DFT results

Q: What does r²SCAN give for Ni<sub>2</sub>Cu<sub>3</sub> in Immm (-1% (100) biaxial strain) (remark: doubtful)?
A: The spin polarization near the Fermi level is -59.24 %, the strain energy is 2.381 meV atom⁻¹ and the mean in-plane stress σ<sub>∥</sub> (positive = tensile) is -3.234 GPa.

Task: estimate the r²SCAN result for NaLa<sub>2</sub>TaO<sub>6</sub> in P2<sub>1</sub>/c (+2.4% (100) biaxial strain).
Answer: computed band-gap energy 4.5 eV

Q: What does r²SCAN give for Fe<sub>10</sub>CoNi in P-1?
A: The net spin moment is 2.5 μB per atom.

Task: estimate the r²SCAN result for VWZn in P3m1 (+2% biaxial strain in the (11-20) plane).
Answer: density of states within about 0.2 eV of the Fermi energy 0.790 states/eV per atom, mean Fermi speed 2.898 10⁵ m/s, strain energy 12.86 meV atom⁻¹ and mean in-plane stress σ<sub>∥</sub> (positive = tensile) 6.609 GPa

Task: estimate the r²SCAN result for Co<sub>5</sub>RuCu in I4mm.
Answer: density of states within about 0.2 eV of the Fermi energy 0.851 states/eV per atom, spin polarization near the Fermi level -34.26 % and largest single-site spin moment (m<sub>max</sub>) 1.888 μ_B

Q: What does SevenNet-l3i5+D3(BJ) (machine-learned potential) give for CSe<sub>2</sub> in P4<sub>2</sub>/mnm (at a pressure of 6 GPa)?
A: The atomic volume is 20 Å3/atom.

Q: What does PET-OMat-S (machine-learned potential) give for InBSb2 in R3m?
A: The atomic volume is 26 Å3/atom.

Task: estimate the r²SCAN result for Cu<sub>2</sub>InAlO<sub>4</sub> in P2/m (-1% (100) biaxial strain).
Answer: largest O–ligand distance in the first coordination shell 2.189 Å and ε<sub>⊥</sub> (normal to the (100) plane) 1.043 %

Q: What does r²SCAN give for Rb<sub>2</sub>SiH<sub>6</sub> in Fm-3m (-1% (111) biaxial strain)?
A: The harmonic average of the effective mass of holes over crystal directions is 1.438 m0, the strain energy is 0.482 meV atom⁻¹ and the mean in-plane stress σ<sub>∥</sub> (positive = tensile) is -0.407 GPa.

Task: estimate the r²SCAN result for Y6WS12 in R-3 (-2.4% biaxial strain in the (0001) plane, other dimensions held).
Answer: effective mass of electrons 0.76 m0

Q: What does GGA-PBEsol give for La<sub>2</sub>Mn<sub>17</sub> in R-3m (remark: doubtful)?
A: The softest optical mode frequency at q = 0 (negative if unstable) is 95.51 1/cm.

Q: What does SCAN give for spinel Ni<sub>2</sub>GeO<sub>4</sub> (+3% uniaxial deformation along [110])?
A: The largest single-site spin moment (m<sub>max</sub>) is 1.675 μ_B.
Experiment gives unstrained Ni2GeO4 (cubic, Fd-3m) an ordered moment of 2.2 μB (for Ni, 4.2 K).

Task: estimate the HSE result for MgGaAlSe<sub>2</sub>TeS in P1 (P1 configuration, 67% heteroatomic pairs).
Answer: computed band-gap energy 2.8 eV

Task: estimate the HSE result for Mn<sub>3</sub>Ir<sub>4</sub>Ga in Pmmm (-2.4% (001) biaxial strain).
Answer: net spin moment 1.4 μB per atom

Task: estimate the GGA-PBEsol result for TlNbF<sub>8</sub> in Amm2.
Answer: heat of formation -2.5 eV/atom

Q: What does r²SCAN give for CuS<sub>2</sub>O<sub>7</sub> in P-1 (at a pressure of 9 GPa) (remark: doubtful)?
A: The net spin moment is 0.1 μB per atom.